DD-r2SCAN run on baddeleyite-type HfO2, Mo at an interstitial site, net spin 2 μB at charge +2 and 1 μB at charge +1, in a metastable form at charge +1 (remark: such values missed their lab check) finished: emission width at 0 K (electron capture at charge +2) = 0.49 eV